Simulation summary

The band of the bend of OH bonded to two Hf (the highest in wavenumber of 4 such; 2 modes per cell) at the reacting site after the step O-H* + O-HfCl3* → (O)2HfCl2* + HCl (earlier: HfCl4 binds at O-H and loses Cl as HCl; one surface proton had also moved) on hydroxylated m-HfO2(001) surface at a bridging OH coverage of 7.6 nm⁻² (1.1 nm² surface cell) was studied in PBEsol (remark: not checked against measurements; the product may have lower forms), where its infrared intensity (per cell, field normal to the surface) equals 0.2 km/mol.